Compound, Symmetry, System, Functional, Result
HfRu, -, "slab model of the (110) surface, thickness ≈ 9 Å, Ti substituted for the outermost Hf", DFT (PBEsol), electronic density of states near the Fermi level (within about 0.2 eV) 0.755 states/eV per atom
HfZr2N3, P21/m, "(100) surface, 11.2 Å film", DFT (PBE), electronic density of states near the Fermi level (within about 0.2 eV) 0.377 states/eV per atom
lithium-intercalated graphite (LiC6), -, "(10-10) slab, film thickness 14.9 Å", optB88-vdW, electronic density of states near the Fermi level (within about 0.2 eV) 0.254 states/eV per atom
InBP2, R3m, -, DFT-LDA, electronic density of states near the Fermi level (within about 0.2 eV) 0.102 states/eV per atom
iron monoaluminide, -, "slab model of the (110) surface, ca. 8 Å thick", DFT (PBEsol), electronic density of states near the Fermi level (within about 0.2 eV) 0.977 states/eV per atom; spin polarisation of the electronic states near the Fermi level -58.74 %; largest atomic spin magnetic moment 2.140 Bohr magnetons
In2Al2Se3Te3, Pm, "2D form, N = 2 layers", PBE+D4, electronic density of states near the Fermi level (within about 0.2 eV) 0.094 states/eV per atom
MoW5, Cmmm, "(010) slab, film thickness 13.5 Å", DFT-LDA, electronic density of states near the Fermi level (within about 0.2 eV) 0.651 states/eV per atom
MnP-type molybdenum monoarsenide, -, -, WC, electronic density of states near the Fermi level (within about 0.2 eV) 0.579 states/eV per atom
ZrLiSiAs, P4/nmm, -, DFT (r2SCAN), electronic density of states near the Fermi level (within about 0.2 eV) 0.172 states/eV per atom
pyrite iridium oxide, -, "(001) slab, film thickness 9.7 Å", DFT (PBEsol), electronic density of states near the Fermi level (within about 0.2 eV) 0.747 states/eV per atom
TaNbN2, P-3m1, "(10-10) surface, 10.0 Å film", vdW-DF-cx, electronic density of states near the Fermi level (within about 0.2 eV) 0.378 states/eV per atom
HfTi2N3, I4/mmm, "(110) slab, film thickness 4.4 Å", DFT (PBE), electronic density of states near the Fermi level (within about 0.2 eV) 0.513 states/eV per atom
delafossite PdCoO2, R-3m, "(11-20) surface, 4.3 Å film", DFT (PBEsol), electronic density of states near the Fermi level (within about 0.2 eV) 0.934 states/eV per atom
barium disilicide, -, "slab model of the (11-20) surface, thickness ≈ 10 Å, La substituted for the outermost Ba", WC, electronic density of states near the Fermi level (within about 0.2 eV) 0.451 states/eV per atom
TiTa2NbC4, R3m, -, DFT (PBE), electronic density of states near the Fermi level (within about 0.2 eV) 0.320 states/eV per atom; arithmetic mean of the Voigt and Reuss shear moduli 210.2 GPa; polycrystalline Young's modulus (Hill) 510.4 GPa; elastic modulus C11 571.7 GPa; elastic modulus C12 147.3 GPa; elastic modulus C13 176.6 GPa
MgCuAs, P4/nmm, "(001) surface, 18.7 Å film", DFT (PBEsol), electronic density of states near the Fermi level (within about 0.2 eV) 0.081 states/eV per atom